Calculated properties

## LiScRhSb in F-43m, #216, neutral vacancy on the antimony sublattice, 64-atom supercell, elemental reference states
r²SCAN+D3(BJ) results
remark: doubtful
formation energy: 4.88 eV

## CaInO2Cl in C2/m, #12, (100)-oriented surface, thickness t = 21.6 Å
DFT (r2SCAN) results
electron affinity: 4.05 eV

## HfZrSn in Pnma, #62, neutral vacancy on the tin sublattice, 24 atoms per supercell
OFR2 results
density of states within about 0.4 eV of the Fermi level: 0.938 states/eV per atom

## MoWSi2Ge2 in Cmmm, #65
PBEsol+DMFT results
largest lasting moment of a d shell in the paramagnet: 0.000 μB
largest instantaneous moment of a d shell: 1.687 μB
mass enhancement of the quasiparticles: 1.033

## CoCu4 in R-3m
PET-OMat-S (machine-learned potential) results
remark: without LO-TO splitting
highest zone-center phonon frequency: 257 cm-1

## Cu3VS4 in I-42m, #121, neutral vacancy on the vanadium sublattice, 32-atom supercell, elemental reference states
DFT (PBEsol) results
formation energy: 4.85 eV

## AlICl6 in P2_1, #4
DD-RSH-CAM results
calculated widest gap near the Fermi level: 5.071 eV
calculated gap between filled and empty levels: 5.071 eV

## Pb5MgSe3S3 in P4/mmm, #123
GW (G0W0 from r²SCAN) results
calculated band gap: 0.78 eV

## Y3GeTe2 in Immm, #71, (100)-oriented surface, thickness t = 6.3 Å
DFT (r2SCAN) results
mean distance to the nearest neighbour: 2.926 Å
distance between the film's outermost nuclei: 4.510 Å
shortest distance between two atoms: 2.771 Å

## Hf4InN3 in P6_3/mmc, #194, neutral interstitial hydrogen atom, 48-atom supercell, elemental reference states
DFT (PBEsol) results
formation energy: 0.10 eV

## NbCrN in P4/nmm, Hf substituting for Nb, 1 in 8
hybrid DFT (HSE06) results
density of states within about 0.4 eV of the Fermi level: 0.251 states/eV per atom

## blue gold (AuIn2), chromium-for-gold substitution, 1 out of 8
DFT (r2SCAN) results
density of states within about 0.4 eV of the Fermi level: 0.340 states/eV per atom
spin polarisation near the Fermi level: -6.41 %
net spin moment of the cell: 4.42 μB
largest spin moment on one atom: 3.893 μB

## PtAgO2 in C2/m, #12
MACE-MPA-0 (machine-learned potential) results
volume: 13.7 Å³/atom

## Hf4Ir3Cu in I4/mmm, #139, zirconium-for-hafnium substitution, 25% Zr-doped
hybrid DFT (HSE06) results
density of states within about 0.4 eV of the Fermi level: 0.423 states/eV per atom

## Sc2ZnO4 in Fd-3m
r²SCAN+D3(BJ)-ATM results
calculated widest gap near the Fermi level: 3.675 eV
calculated gap between filled and empty levels: 3.675 eV

## Cs2NaMnH6 in P-3m1, #164, neutral vacancy on the hydrogen sublattice, 30-atom supercell, elemental reference states
hybrid DFT (HSE06) results
remark: doubtful: it includes the strain energy of another functional's geometry
formation energy: 0.07 eV

## RbK2LaI6 in R3, #146, neutral vacancy on the potassium sublattice (site 1 of 2), 30-atom supercell, elemental reference states
DFT (r2SCAN) results
formation energy: 4.63 eV

## Ga3P2As in C2/m, #12
hybrid DFT (HSE06) results
calculated band gap: 1.18 eV

## Mo3Co3Al2 in R32, #155, (10-10)-oriented surface, thickness t = 8.0 Å
hybrid DFT (HSE06) results
remark: doubtful: it includes the strain energy of another functional's geometry
surface energy: 2.43 J/m2

## Rh5Ge2Si in Pbam, #55
HISS results
calculated band gap: 0.00 eV

## K2CdSnS4 in C2, #5
DFT (PBEsol) results
remark: without LO-TO splitting
highest zone-center phonon frequency: 345 cm-1

## 9R-BaRuO3, zinc-for-ruthenium substitution (site 2 of 2), 1 out of 6
DFT (r2SCAN) results
lattice constant a: 5.763 Å
lattice constant c: 21.61 Å
mean distance from the doped site to its 6 nearest neighbours: 2.086 Å
change in volume per atom: 0.667 %

## Ga5N2P2Sb in R3m, #160, (11-20)-oriented surface, thickness t = 3.6 Å
PET-MAD-S 1.6 (machine-learned potential) results
surface energy: 0.26 J/m2

## Ga4NAs3 in Amm2, #38, neutral gallium interstitial, 32-atom supercell, elemental reference states
DFT (r2SCAN) results
formation energy: 0.68 eV

## CoNi2 in C2/c, #15, (001)-oriented surface, thickness t = 12.0 Å
DFT (r2SCAN) results
density of states within about 0.2 eV of the Fermi level: 0.954 states/eV per atom
spin polarisation near the Fermi level: -71.45 %
largest spin moment on one atom: 2.077 μB

## 4H(b)-TaSe2, tin-for-selenium substitution (site 2 of 2), 1 out of 24
DFT-LDA results
remark: doubtful: it includes the strain energy of another functional's geometry
substitution energy: 2.10 eV

## ZrPd5As in P4/mmm, #123
r²SCAN+rVV10 results
density of states within about 0.4 eV of the Fermi level: 0.348 states/eV per atom

## In5GaTeSe5, neutral vacancy on the indium sublattice (site 3 of 5) in a sheet, 36-atom supercell, elemental reference states
hybrid DFT (HSE06) results
remark: doubtful: it includes the strain energy of another functional's geometry
formation energy: 2.95 eV

## RbAg3CdC6N6 in P312, #149, neutral vacancy on the nitrogen sublattice, 34-atom supercell, elemental reference states
hybrid DFT (HSE06) results
remark: doubtful: it includes the strain energy of another functional's geometry
formation energy: 5.80 eV

## Y3AlN4 in Pm-3m
DFT (PBEsol) results
volume: 13.2 Å³/atom

## Zn4AlIn3N4O4 in P1, #1
DFT (r2SCAN) results
mean electron effective mass: 0.14 m_e

## Sn5Ge7 in P3, In substituting for Sn (next to 1 Ge and 3 Sn), 1 in 15
revTPSS results
remark: doubtful: it includes the strain energy of another functional's geometry
substitution energy: 0.40 eV